Simulation summary

OsS2 (space group Pnnm, #58)
functional: PBE0
calculated E_g: 1.51 eV
expt.: OsS2 (Pa-3): optical gap = 2.0 eV (300 K, direct)

Ni3Au6Sn2Bi (space group P3m1)
functional: WC
calculated E_g: 0.00 eV

L21 GdAg2In, applied [110]–[001] shear of +6.75%
functional: HISS
calculated E_g: 0.00 eV

HfCuIr2Co2Al2 (space group P-4m2, #115), biaxial ε_∥ = +3%, (001) plane
functional: DFT-r2SCAN
calculated E_g: 0.00 eV

Cd4MgHgBe2Te8 (space group Imm2), +3.6% shear strain between [001] and [010]
functional: DFT (LDA)
calculated E_g: 0.69 eV

Sn3CuNi2 (space group R-3c, #167)
functional: WC
calculated E_g: 0.00 eV

BeZn4Se4Te (space group R3m)
functional: DFT-r2SCAN
calculated E_g: 1.77 eV

Ta4Nb7 (space group P-1, #2), at 12 GPa
functional: SG4
calculated E_g: 0.00 eV

Al4CO4 (space group Cmc2_1, #36), biaxial ε_∥ = +2%, (001) plane
functional: DFT-HSE06
calculated E_g: 5.11 eV

Ag5Pt4Ni (space group Pmmm, #47), fixed Co5Pt4Ni cell
functional: DFT-HSE06
calculated E_g: 0.00 eV

AgPd2Zn (space group Fm-3m, #225), fixed MgPd2Zn cell
functional: DFT-PBEsol
calculated E_g: 0.00 eV

HfV4Mo (space group Cmmm, #65), fixed TiV4Mo cell
functional: HISS
calculated E_g: 0.00 eV

SrMgO4 (space group C2, #5), +1.5% (100) biaxial strain, out-of-plane dimension fixed
functional: RS-DDH
calculated E_g: 6.06 eV

Ni2CoAl3 (space group P3m1, #156)
functional: PBEsol+DMFT
calculated E_g: 0.00 eV

Sr2CoZnO2S2 (space group P3m1)
functional: PBE0
calculated E_g: 3.75 eV

α-Ga2O3 (space group R-3c, #167), +2.4% (10-10) biaxial strain, out-of-plane dimension fixed
functional: DFT-HSE06
calculated E_g: 4.03 eV
expt.: unstrained Ga2O3 (α, corundum, R-3c): band gap = 5.1 eV